Computed values

We ran PET-OMat-S (machine-learned potential) on a neutral Cs vacancy (8-fold site) in Cs3CdCl5 (I4/mcm) (36-atom cell, from the pure elements) and found that its defect formation energy is 4.01 eV.

We ran WC on a neutral vacancy on the Pd sublattice (6-fold site) in Ag1 Pd2 S3 (P-3m1, #164) (36-site supercell, all Δμ = 0 relative to the elemental phases) (remark: doubtful: it includes the strain energy of another functional's geometry) and found that its defect formation energy is 2.61 eV.